Simulation summary

## Si(100)-(2×1) with two H per dimer, one on each dimer atom, reaction PH2(tBu) → PH(tBu)* + H* (opening one of the surface's Si-Si bonds; PH2(tBu) = (tert-butyl)phosphine), 1.18 nm² cell
r2SCAN+rVV10 results
length of the P-Si bond created by the reaction, measured in the product: 2.28 Å
length of the H-Si bond created by the reaction, measured in the product: 1.49 Å